When ZnV3O8 [Cm] is calculated with r2SCAN+U, the log moment slope with log volume is -0.11 and the hydrostatic bulk modulus is 149 GPa.
When Zr3Fe3CuGe2 [P-62m, hexagonal] is calculated with r2SCAN, the log moment slope with log volume is 0.76 and the hydrostatic bulk modulus is 137 GPa.
When Sc9HfIn2 [P4/mmm, tetragonal] is calculated with r2SCAN, the log moment slope with log volume is 0.88 and the hydrostatic bulk modulus is 64.9 GPa.
When ScZr2In [I4/mmm] is calculated with r2SCAN, the log moment slope with log volume is 1.09 and the hydrostatic bulk modulus is 87.1 GPa.